rev-vdW-DF2 run on subsurface interstitial H under the Mo(100) surface, the most weakly bound atom of an adsorbed layer of 10.1 H atoms/nm² (8 per cell), with the others left on the surface, most stable site up to 2.15 Å deep finished: vibrational wavenumber of H in the frozen host (lowest of its three modes) = 705 cm⁻¹, vibrational wavenumber of H in the frozen host (intermediate mode of three) = 1464 cm⁻¹, frequency ν of the stiffest of the three localized H modes with the host held fixed = 1568 cm⁻¹